r2SCAN+rVV10 run on Ge(110), with one H on each top Ge atom, after adsorbing 0.7 HCl per nm², 1.36 nm² cell (remark: a rebuilt layer, which a real surface needn't reach) finished: mean net atomic charge (Bader) of added Cl with 1 Ge neighbours = -0.58 e, average Cl–Ge bond length of added Cl bonded to 1 Ge = 2.208 Å
r2SCAN+rVV10 run on initially bare Rh(100), after adsorbing 10.5 F per nm², 1.15 nm² cell (remark: its electronic state is in doubt) finished: mean net atomic charge (Bader) of added F with 2 Rh neighbours = -0.57 e, average F–Rh bond length of added F bonded to 2 Rh = 2.040 Å